First-principles data

S at the Σ5 (001) twist boundary in body-centred cubic Mo, one solute atom per 0.99 nm² | PBEsol (remark: only its sign in r2SCAN was checked against measurements) | Rice-Wang ΔW_sep per solute, no solute migration to a better surface site after cleavage (< 0 embrittling): -2.19 eV
Co substituting for Ni at the Σ5 (310)[001] symmetric tilt grain boundary in CsCl-type NiAl, one solute atom per 0.78 nm² | r2SCAN (remark: not checked against measurements; the host has moments that may be an artifact) | Rice-Wang change in work of separation per solute atom, solute at its most stable site on either fracture surface (negative if embrittling): -0.04 eV | change in work of separation per area, solute in the most favourable surface site on either side of the fracture: -0.01 J/m² | segregation energy at the free surface for the solute in its preferred site on either fracture surface, zero at a substitutional site in bulk NiAl (negative = segregates): -0.07 eV
Cl at an Al site of the [-111] Σ7 (321) symmetric tilt grain boundary in RuAl with the CsCl structure, one solute atom per 1.00 nm² | PBEsol (remark: not checked against measurements) | Rice-Wang ΔW_sep per solute, no solute migration to a better surface site after cleavage (< 0 embrittling): -2.87 eV
N at the Mo(110)/TaN(0001) coincidence interface with Ta-terminated WC-type TaN, one solute atom per 1.05 nm², matched at 15:14 surface cells, rotated by 0.4°, TaN strained by 1.4% and -0.7% | RPBE (remark: the same calculation in r2SCAN missed its lab check; an idealized interface, with no sites tried inside the TaN) | Rice-Wang ΔW_sep per solute, solute retained on the cleaved Mo surface (< 0 embrittling): -0.35 eV
Mo substituting for Al at the Σ5 (310)[001] symmetric tilt grain boundary in RhAl with the CsCl structure, one solute atom per 0.84 nm² | r2SCAN (remark: not checked against measurements) | Rice-Wang ΔW_sep per solute, no solute migration to a better surface site after cleavage (< 0 embrittling): 0.62 eV | Δ(2γ_int), solute left at its as-cleaved site: 0.12 J/m² | free surface segregation energy E_seg (bulk RhAl substitutional reference, solute not moved from its as-cleaved site, exothermic negative): -0.68 eV
In solute at the (10-12)[1-210] symmetrical tilt grain boundary in hcp Ru, one solute atom per 0.69 nm² | r2SCAN (remark: only its sign was checked against measurements) | Rice-Wang change in work of separation per solute atom, solute at its most stable site on either fracture surface (negative if embrittling): -2.17 eV | change in work of separation per area, solute in the most favourable surface site on either side of the fracture: -0.51 J/m²
P segregated at the Σ7 (321)[-111] symmetric tilt grain boundary in fcc Ir, one solute atom per 0.83 nm² | PBEsol (remark: only its sign in r2SCAN was checked against measurements) | Rice-Wang change in work of separation per solute atom, solute at its most stable site on either fracture surface (negative if embrittling): -1.83 eV
Al substituting for Si at the (011) twin boundary in MnP-type NiSi, one solute atom per 0.66 nm² | r2SCAN (remark: not checked against measurements) | Rice-Wang change in work of separation per solute atom, solute at its most stable site on either fracture surface (negative if embrittling): -0.01 eV | change in work of separation per area, solute in the most favourable surface site on either side of the fracture: 0.00 J/m² | segregation energy at the free surface for the solute in its preferred site on either fracture surface, zero at a substitutional site in bulk NiSi (negative = segregates): 0.05 eV
In-doped Cu Σ5 (210)[001] symmetric tilt grain boundary (fcc), one solute atom per 0.86 nm² | RPBE (remark: only its sign in r2SCAN was checked against measurements) | Rice-Wang change in work of separation per solute atom, solute at its most stable site on either fracture surface (negative if embrittling): -0.40 eV
interstitial F at the metastable form of the Σ5 (310)[001] symmetric tilt grain boundary in θ-CuAl2, one solute atom per 0.91 nm² | RPBE (remark: not checked against measurements) | Rice-Wang ΔW_sep per solute, no solute migration to a better surface site after cleavage (< 0 embrittling): -0.64 eV
tantalum substituted for silicon at the (011) twin boundary in C54-structured TiSi2, one solute atom per 1.13 nm², with a the shortest axis and c the longest | PBEsol (remark: not checked against measurements; the fracture surfaces are metastable) | Rice-Wang change in work of separation per solute atom, solute at its most stable site on either fracture surface (negative if embrittling): -0.71 eV
Bi at the coincidence interface of Cu(111) with two sheets of graphene, one solute atom per 0.66 nm², matched at 12:13 surface cells, rotated by 16.1°, graphene strained by -1.5% and -1.5% | RPBE+D4 (remark: the same calculation in r2SCAN missed its lab check; an idealized interface, with no sites tried inside the graphene) | W_sep(with solute) − W_sep(clean) per solute atom (Rice-Wang, solute on the graphene fracture surface): 3.00 eV
C at the coincidence interface of Ir(111) with two sheets of graphene, one solute atom per 0.83 nm², matched at 13:16 surface cells, rotated by 13.9°, graphene strained by -0.5% and -0.5% | r2SCAN+rVV10 (remark: the same calculation in r2SCAN missed its lab check; an idealized interface, with no sites tried inside the graphene; may not be fully relaxed) | Rice-Wang ΔW_sep per solute, solute retained on the cleaved Ir surface (< 0 embrittling): -0.18 eV | work of separation with solute minus that without, per area (solute on the Ir side of the fracture): -0.03 J/m²
Al3Sc (L12, Cu3Au structure type), Σ5 (210)[001] symmetric tilt GB, W on Sc site, one solute atom per 1.12 nm² | RPBE (remark: not checked against measurements) | Rice-Wang change in work of separation per solute atom, solute at its most stable site on either fracture surface (negative if embrittling): -0.25 eV
interstitial C at the coincidence interface of tetragonal MoSi2(110) with two sheets of graphene, one solute atom per 0.71 nm², matched at 4:13 surface cells, rotated by 13.9°, graphene strained by 2.1% and 1.8% | rev-vdW-DF2 (remark: the same calculation in r2SCAN missed its lab check; an idealized interface, with no sites tried inside the graphene) | W_sep(with solute) − W_sep(clean) per solute atom (Rice-Wang, solute on the graphene fracture surface): 5.55 eV
S at the Ir(111)/TaN(0001) coincidence interface with Ta-terminated WC-type TaN, one solute atom per 1.02 nm², matched at 16:13 surface cells, rotated by 13.9°, TaN strained by 2.7% and 2.7% | RPBE (remark: the same calculation in r2SCAN missed its lab check; an idealized interface, with no sites tried inside the TaN; the conductor would break within itself first) | Rice-Wang ΔW_sep per solute, solute retained on the cleaved Ir surface (< 0 embrittling): -3.72 eV